compound	symmetry	system	method	remark	result	observed
Sr2CrTcO6	I4/m	-	r2SCAN+U	-	mass per unit volume 5.90 g/cc; energy relative to competing phases -51 meV/atom; DOS at EF 0.29 per eV per atom	-
Ba₃Zr₂O₇	I4/mmm	-	hybrid DFT (HSE06)	-	ΔEf -3.29 eV/atom	-
Cs₄FeS₂I₂	Cmmm	-	r2SCAN+rVV10	-	net magnetic moment μ 0.00 μB/atom	-
KBa₂ScS₄	Cmmm	start: HSE06	GW (G0W0 from HSE06)	-	calculated bandgap energy 3.74 eV	-
Co₂O(PO₄)	P1	-	r2SCAN+U	-	maximum magnetic moment on an individual atom 2.74 μ_B; Js 0.00 T	-
Rb₂VF₆	I4/mmm	-	r2SCAN+U	the magnetic order is undecided	maximum magnetic moment on an individual atom 0.78 μ_B; Js 0.08 T; energy gain of the FM state over the most stable alternative spin configuration 0.0 meV per magnetic atom	-
coffinite (uranous silicate)	-	-	DFT (r2SCAN)	-	calculated bandgap energy 0.83 eV	-
PbS (lead monosulfide)	P6₃/m	-	DFT-PBE	-	ΔEf -0.42 eV/atom	PbS (Fm-3m): formation enthalpy = -100 kJ/mol (298 K)
Ho₃Al₁₁	Immm	-	DFT-PBE	-	mean atomic volume 19.4 Å³/atom	-
K2MgNi3O8	C2/m	-	r2SCAN+rVV10	-	mean atomic volume 12.4 Å³/atom	-
Sc₅Ti₃C₂	P3̄m1	-	DFT-PBE	-	net magnetic moment μ 0.07 μB/atom	-
Zr2FeCoSb2	P-4m2	-	DFT (r2SCAN)	-	mean atomic volume 19.1 Å³/atom	-